Calculations on SiH₃N(CH₃)₂* dissociation to SiH₂N(CH₃)₂* and H* on the Co/Si-terminated CoSi(100) surface at a preadsorbed CO coverage of 3.4 nm⁻² (lateral cell area: 1.17 nm²) with optB88-vdW//rev-vdW-DF2 (remark: the same calculation in rev-vdW-DF2 missed its lab check on clean surfaces' barriers; the clean surface's value is doubtful) yield a ΔEa,app (covered − clean), with gas-phase reference states of -0.19 eV.
Calculations on the reaction Rh(Me-amd)(CO)2* → Rh(CO)2* + Me-amd* on Rh(111) precovered with 1.9 Me-amd per nm² (1.57 nm² cell, Me-amd: N,N'-dimethylacetamidinate) with rev-vdW-DF2 (remark: this method missed its lab check on clean surfaces' barriers; the saddle has no imaginary mode on a rigid slab; the saddle is mainly another motion than the bond's breaking; it binds differently on the clean surface) yield a ΔEa,app (covered − clean), with gas-phase reference states of 0.03 eV.
Calculations on the reaction Sc(MeCp)3* → Sc(cyclo[C(CH2)CHCHCHCH])(MeCp)2* + H* on Al/Sc-terminated Al3Sc(111) precovered with 10.3 Sc per nm² (lateral cell area: 2.03 nm²) with optB88-vdW//rev-vdW-DF2 (remark: the same calculation in rev-vdW-DF2 missed its lab check on clean surfaces' barriers; the surface itself rearranges; only an estimate, as no saddle converged; a reactant or product has no intact minimum; it binds differently on the clean surface) yield a ΔEa,app (covered − clean), with gas-phase reference states of -3.16 eV.
With r²SCAN+rVV10//rev-vdW-DF2, we obtain for the reaction Ir(MeCp)(cod)* + O* → Ir(cyclo[CCH2CH2CHCHCH2CH2CH])(MeCp)* + OH* on Ir(211) precovered with 7.7 O per nm² (1.82 nm² cell, cod: 1,5-cyclooctadiene) (remark: the same calculation in rev-vdW-DF2 missed its lab check on clean surfaces' barriers; it binds differently on the clean surface; the clean surface's cell may differ in width) a ΔEa,app (covered − clean), with gas-phase reference states of 3.57 eV.
Calculations on the reaction Ru(CH2CHCHCH2)(PhEt)* → Ru(CH2CHCCH2)(PhEt)* + H* on Ru(10-15) precovered with 5.9 O per nm² (1.69 nm² cell, PhEt: ethylbenzene) with r²SCAN+rVV10//rev-vdW-DF2 (remark: the same calculation in rev-vdW-DF2 missed its lab check on clean surfaces' barriers; the layer rearranges into a higher form than its reference, and a lower one may exist; the search may have missed a lower arrangement of the layer; it binds differently on the clean surface) yield a ΔEa,app (covered − clean), with gas-phase reference states of 1.71 eV.
Calculations on the dissociation step IrCl(CO)₃(ad) → IrCl(CO)₂(ad) + CO(ad) on Al/Ir-terminated IrAl(110) precovered with 15.6 × 10¹⁴ Ir atoms/cm² (lateral cell area: 1.02 nm²) with rev-vdW-DF2 (remark: this method missed its lab check on clean surfaces' barriers; the barrier may be far too high, as the path may not begin at the reactant's lowest pose; the clean surface's value is doubtful) yield a ΔEa,app (covered − clean), with gas-phase reference states of -0.52 eV.
Calculations on the reaction SiH2Cl2* → SiH2Cl* + Cl* on Si-terminated TaSi2(10-12) precovered with 11.8 Si per nm² (1.53 nm² cell) with optB88-vdW//rev-vdW-DF2 (remark: the same calculation in rev-vdW-DF2 missed its lab check on clean surfaces' barriers; it binds differently on the clean surface) yield a ΔEa,app (covered − clean), with gas-phase reference states of 0.49 eV.
Calculations on the reaction SiH2Cl2* → SiHCl2* + H* on Ni/Si-terminated NiSi(111) precovered with 6.9 Cl per nm² (1.16 nm² cell) with r²SCAN+rVV10//rev-vdW-DF2 (remark: the same calculation in rev-vdW-DF2 missed its lab check on clean surfaces' barriers; it binds differently on the clean surface) yield a ΔEa,app (covered − clean), with gas-phase reference states of 0.58 eV.
With RPBE//rev-vdW-DF2, we obtain for bond cleavage in MoF₅* forming MoF₄* + F* on Si-terminated tetragonal MoSi₂(112) after preadsorption of 14.5 F atoms nm⁻² (lateral cell area: 1.24 nm²) (remark: the layer has a lower arrangement that the search missed; the surface itself rearranges; counts from the reactant's rearranged layer; the top may be too high, as its layer is in a higher form than the reactant's; may include a further rebuilding of the surface; it binds differently on the clean surface) a ΔEa,app (covered − clean), with gas-phase reference states of 4.76 eV.
With r²SCAN+rVV10//rev-vdW-DF2, we obtain for the reaction TiCpCl3* → TiCpCl2* + Cl* on Si-terminated C54-TiSi2(111) precovered with 13.9 H per nm² (lateral cell area: 1.36 nm²) (remark: the same calculation in rev-vdW-DF2 missed its lab check on clean surfaces' barriers; the surface itself rearranges; may include a further rebuilding of the surface; it binds differently on the clean surface) a ΔEa,app (covered − clean), with gas-phase reference states of 0.43 eV.
Calculations on H loss from Si₂H₆* to give SiH₃SiH₂* and H* on the Si-terminated (110) facet of Mo₃Si already carrying 17.0 O adatoms per nm² (lateral cell area: 1.35 nm²) with rev-vdW-DF2 (remark: this method missed its lab check on clean surfaces' barriers; the layer has a lower arrangement that the search missed; the barrier may be too high, as the path starts above the reactants' lowest state; the surface itself rearranges; counts from the reactant's rearranged layer; the top may be too high, as its layer is in a higher form than the reactant's; the search may have missed a lower arrangement of the layer; may include a further rebuilding of the surface; it binds differently on the clean surface) yield a ΔEa,app (covered − clean), with gas-phase reference states of 5.07 eV.
With r²SCAN+rVV10//rev-vdW-DF2, we obtain for the surface reaction Si₂Cl₆(ads) → 2 SiCl₃(ads) on Si-terminated CoSi₂(111) with 1.8 PF₃ per nm² coadsorbed (lateral cell area: 1.12 nm²) (remark: the same calculation in rev-vdW-DF2 missed its lab check on clean surfaces' barriers; a lower path, on which other bonds change too, may exist; only an estimate, as no saddle converged; the clean surface's value is doubtful) a ΔEa,app (covered − clean), with gas-phase reference states of 0.41 eV.
With r²SCAN+rVV10//rev-vdW-DF2, we obtain for H₂O₂* + O* → OOH* + OH* on Mo(110) predosed to 10.7 O per nm² (lateral cell area: 1.12 nm²) (remark: the same calculation in rev-vdW-DF2 missed its lab check on clean surfaces' barriers; the layer has a lower arrangement that the search missed; the layer rearranges into a higher form than its reference, and a lower one may exist; only an estimate, as no saddle converged; the clean surface's value is doubtful) a ΔEa,app (covered − clean), with gas-phase reference states of 0.59 eV.
Calculations on the reaction RuF5* + Al* → RuF4* + AlF* on Al-terminated RuAl(100) precovered with 14.9 Al per nm² (1.07 nm² cell) with r²SCAN+rVV10//rev-vdW-DF2 (remark: the same calculation in rev-vdW-DF2 missed its lab check on clean surfaces' barriers; the surface itself rearranges; the layer is metastable; the clean surface's value is doubtful; the barrier may be too low, as DFT didn't follow the whole path; further bonds break past the saddle) yield a ΔEa,app (covered − clean), with gas-phase reference states of 0.29 eV.
With optB88-vdW//rev-vdW-DF2, we obtain for the reaction AlCl3* → AlCl2* + Cl* on Al-terminated θ-CuAl2(001) precovered with 2.2 hfac per nm² (1.83 nm² cell, hfac: hexafluoroacetylacetonate) (remark: the same calculation in rev-vdW-DF2 missed its lab check on clean surfaces' barriers; the surface itself rearranges; counts from the reactant's rearranged layer; the search may have missed a lower arrangement of the layer; the clean surface's cell may differ in width) a ΔEa,app (covered − clean), with gas-phase reference states of 0.55 eV.
With optB88-vdW//rev-vdW-DF2, we obtain for AlI* → Al* + I* on Al/Co-terminated CoAl(110) with 5.5 P/nm² preadsorbed (lateral cell area: 0.91 nm²) (remark: the same calculation in rev-vdW-DF2 missed its lab check on clean surfaces' barriers; the clean surface's value is doubtful) a ΔEa,app (covered − clean), with gas-phase reference states of 0.91 eV.
Calculations on decomposition of SiH₃Cl* to SiH₃* + Cl* on Ru/Si-terminated RuSi(110) in the CsCl structure type, preloaded with 13.4 O/nm² (lateral cell area: 0.97 nm²) with r²SCAN+rVV10//rev-vdW-DF2 (remark: the same calculation in rev-vdW-DF2 missed its lab check on clean surfaces' barriers; the layer has a lower arrangement that the search missed; the barrier may be too high, as the path starts above the reactants' lowest state; the surface itself rearranges; counts from the reactant's rearranged layer; the top may be too high, as its layer is in a higher form than the reactant's; may include a further rebuilding of the surface; it binds differently on the clean surface) yield a ΔEa,app (covered − clean), with gas-phase reference states of 3.09 eV.
With rev-vdW-DF2, we obtain for the reaction Ni(CH2CHCH2)(Cp)* → Ni(CH2CHCH2)* + (Cp)* on Ni-terminated δ-Ni2Si(100) (axes b < a < c) precovered with 1.9 CH2CHCH2 per nm² (1.05 nm² cell) (remark: this method missed its lab check on clean surfaces' barriers; the layer rearranges into a higher form than its reference, and a lower one may exist; it binds differently on the clean surface) a ΔEa,app (covered − clean), with gas-phase reference states of 1.15 eV.
With r²SCAN+rVV10//rev-vdW-DF2, we obtain for the reaction TiCpCl3* → Ti(cyclo[CCHCHCHCH])Cl3* + H* on Al-terminated γ-TiAl(110) precovered with 17.5 Al per nm² (lateral cell area: 1.37 nm²) (remark: the same calculation in rev-vdW-DF2 missed its lab check on clean surfaces' barriers; the barrier may be too low, as DFT didn't follow the whole path; the saddle is mainly another motion than the bond's breaking; the slab's lower magnetic state isn't used; it binds differently on the clean surface) a ΔEa,app (covered − clean), with gas-phase reference states of -0.11 eV.
Calculations on the dissociation of Si₃H₈* into SiH₃SiH₂* and SiH₃* on the Si-terminated NbSi₂(101̄2) slab precovered by N(CH₃)₂ at 3.9 per nm² (lateral cell area: 1.53 nm²) with RPBE//rev-vdW-DF2 (remark: the surface itself rearranges; the layer rearranges into a higher form than its reference, and a lower one may exist; only an estimate, as no saddle converged; it binds differently on the clean surface; the clean surface's value is doubtful) yield a ΔEa,app (covered − clean), with gas-phase reference states of 2.52 eV.
Calculations on the reaction Si3H8* → SiH3SiH2SiH2* + H* on Si-terminated IrSi(011) (axes b < a < c) precovered with 2.5 CH2CHCH2 per nm² (lateral cell area: 1.57 nm²) with RPBE//rev-vdW-DF2 (remark: the saddle has no imaginary mode on a rigid slab; the layer rearranges into a higher form than its reference, and a lower one may exist; the saddle is mainly another motion than the bond's breaking; it binds differently on the clean surface; the clean surface's value is doubtful) yield a ΔEa,app (covered − clean), with gas-phase reference states of 0.79 eV.